Calculated properties

CoFe (Pm-3m) by DFT-LDA => net spin moment 2.12 Bohr magnetons per atom; vs experimental value: saturation moment per atom 2.5 μB (ordered CsCl type, 298 K, atomically ordered, approximate value)
rhombohedral sodium chromium selenide (NaCrSe₂) (R-3m), (11-20) surface plane, film thickness 5.5 Å by DFT-LDA => net spin moment 0.75 Bohr magnetons per atom